Simulation summary

| Formula | Symmetry | Functional | Real permittivity ε′ at 633 nm | Imaginary part of the dielectric constant at a wavelength of 633 nm |
|---|---|---|---|---|
| Ga<sub>2</sub>LaRh<sub>2</sub>Y | P-3m1, #164 | r2SCAN meta-GGA | -1.9 | 17 |